DFT results

We ran ωB97M-V/SMD//B3LYP-D4 on the first intermediate in the cleavage of the In–P bond of the InP cluster model In(OH)2(H2O)-PH2 by HF in aqueous solution (no further explicit waters, etchant at 1 mol/L, a path on which the metal first binds the new group; at this point: with the bond whole and no new group other than water on the metal) and found that its WBI of the In–P bond to the leaving group is 0.56, its IAO partial charge of the central In is 1.53 e and its IAO-derived partial atomic charge on the P being displaced is 0.23 e.

When the third transition state for In–P bond cleavage in In(OH)2(H2O)-PH2 (InP cluster model) by HF in water (3 further explicit waters, etchant at 1 mol/L, a path on which the metal first binds the new group; at this point: In-P breaks) is calculated with ωB97M-V/SMD//B3LYP-D4, the WBI of the In–P bond to the leaving group is 0.12, the IAO partial charge of the central In is 1.60 e and the IAO-derived partial atomic charge on the P being displaced is 0.08 e.

When the intermediate in the aqueous oxidation of the In-P bond of InCl2(H2O)-PH2 (a cluster model of InP) by Br2 (3 further explicit waters, etchant at 1 mol/L, multistep oxidation; at this point: with the bond whole and no new group other than water on the metal after the oxidant has split) is calculated with ωB97M-V/SMD//B3LYP-D4, the WBI of the In–P bond to the leaving group is 0.43, the IAO partial charge of the central In is 1.20 e and the IAO-derived partial atomic charge on the P being displaced is 0.35 e.

When the third transition state in the aqueous cleavage of the In-P bond of In(OH)2(H2O)-PH2 (a cluster model of InP) by acetic acid (3 further explicit waters, etchant at 1 mol/L, a path on which the metal first binds the new group; at this point: In-O breaks) is calculated with ωB97M-V/SMD//B3LYP-D4, the WBI of the In–P bond to the leaving group is 0.49, the IAO partial charge of the central In is 1.45 e and the IAO-derived partial atomic charge on the P being displaced is 0.22 e.

When the fourth transition state in the aqueous oxidation of the In-P bond of In(OH)2(H2O)-PH2 (a cluster model of InP) by H2O2 with H3O⁺ (3 further explicit waters, etchant at 1 mol/L, its parts already together, multistep oxidation; at this point: In-P breaks) is calculated with ωB97M-V/SMD//B3LYP-D4, the WBI of the In–P bond to the leaving group is 0.22, the IAO partial charge of the central In is 1.56 e and the IAO-derived partial atomic charge on the P being displaced is 0.59 e.

When the third transition state in the aqueous oxidation of the In-P bond of In(OH)2(H2O)-PH2 (a cluster model of InP) by H2O2 (3 further explicit waters, etchant at 1 mol/L, multistep oxidation; at this point: In-O forms) is calculated with ωB97M-V/SMD//B3LYP-D4, the WBI of the In–P bond to the leaving group is 0.74, the IAO partial charge of the central In is 1.36 e, the IAO-derived partial atomic charge on the P being displaced is 0.91 e and the bond order (Wiberg) of the nascent In–O bond is 0.07.

When the first activated complex formed as HCl splits the indium–phosphorus bond of In(OH)2(H2O)-PH2 (a cluster mimicking InP) in aqueous solution (3 further explicit waters, etchant at 1 mol/L, its parts already together, a path on which the metal first binds the new group; at this point: In-Cl forms) is calculated with ωB97M-V/SMD//B3LYP-D4, the WBI of the In–P bond to the leaving group is 0.96, the IAO partial charge of the central In is 1.30 e, the IAO-derived partial atomic charge on the P being displaced is -0.21 e and the bond order (Wiberg) of the nascent In–Cl bond is 0.24.

When the first activated complex in the rupture of the In-P bond of the InP model cluster In(OH)2(H2O)-PH2 by H2O in aqueous medium (3 further explicit waters, in pure water, hydrolysis; at this point: H transfer) is calculated with ωB97M-V/SMD//B3LYP-D4, the WBI of the In–P bond to the leaving group is 0.69, the IAO partial charge of the central In is 1.45 e and the IAO-derived partial atomic charge on the P being displaced is -0.05 e.

We ran ωB97M-V/SMD//B3LYP-D4 on intermediate 2 of the aqueous InCl2(H2O)-PH2 + HBr reaction (In-P bond breaking, cluster model of InP) (3 further explicit waters, etchant at 1 mol/L, its parts already together, a path on which the metal first binds the new group; at this point: with the bond whole and a new group other than water on the metal) and found that its WBI of the In–P bond to the leaving group is 0.46, its IAO partial charge of the central In is 1.06 e, its IAO-derived partial atomic charge on the P being displaced is 0.21 e and its bond order (Wiberg) of the new In–Br linkage is 0.66.

We ran ωB97M-V/SMD//B3LYP-D4 on TS1 (aqueous In–P cleavage by OH⁻, InCl2(H2O)-PH2 cluster model of InP) (3 further explicit waters, etchant at 1 mol/L, hydrolysis; at this point: 3 H transfers) and found that its WBI of the In–P bond to the leaving group is 0.67, its IAO partial charge of the central In is 1.19 e and its IAO-derived partial atomic charge on the P being displaced is -0.07 e.

When the second transition state in the aqueous cleavage of the In-P bond of In(OH)2(H2O)-PH2 (a cluster model of InP) by water (helped by NH3) (3 further explicit waters, etchant at 1 mol/L, hydrolysis; at this point: In-P breaks) is calculated with ωB97M-V/SMD//B3LYP-D4, the WBI of the In–P bond to the leaving group is 0.17, the IAO partial charge of the central In is 1.53 e and the IAO-derived partial atomic charge on the P being displaced is 0.10 e.

When TS2 of the aqueous In(OH)2(H2O)-PH2 + H2O reaction (In–P cleavage, cluster model of InP) (2 further explicit waters, in pure water, hydrolysis; at this point: In-P breaks) is calculated with ωB97M-V/SMD//B3LYP-D4, the WBI of the In–P bond to the leaving group is 0.13, the IAO partial charge of the central In is 1.59 e and the IAO-derived partial atomic charge on the P being displaced is 0.09 e.

When the first intermediate in the cleavage of the In–P bond of the InP cluster model InCl2(H2O)-PH2 by H3PO4 in aqueous solution (3 further explicit waters, etchant at 1 mol/L, a path on which the metal first binds the new group; at this point: with the bond whole and a new group other than water on the metal) is calculated with ωB97M-V/SMD//B3LYP-D4, the WBI of the In–P bond to the leaving group is 0.92, the IAO partial charge of the central In is 1.06 e and the IAO-derived partial atomic charge on the P being displaced is -0.23 e.